DFT results

According to r2SCAN+rVV10, one NH3 molecule in glassy TiSi<sub>2</sub>O<sub>6</sub> (most stable site in a single supercell, center 2.16 Å from the nearest unperturbed host atom, shortest guest–host distance d(N–Ti) = 2.27 Å, static) (remark: a learned potential made the glass; bonds of the glass change) has a Bader charge of the molecule of 0.10 e, a longest bond length in the molecule of 1.026 Å, a largest displacement of an atom of the glass of 0.66 Å and a strain energy of the glass of 0.63 eV.
According to r2SCAN+rVV10, one Cl2 molecule in glassy GeSe<sub>2</sub> (most stable site in a single supercell, center 3.47 Å from the nearest unperturbed host atom, shortest guest–host distance d(Cl–Se) = 2.85 Å, static) (remark: a learned potential made the glass; for the intact gas, which may also react with the glass) has a Bader charge of the molecule of -0.22 e, a bond length in the molecule of 2.067 Å, a largest displacement of an atom of the glass of 0.20 Å and a strain energy of the glass of 0.06 eV.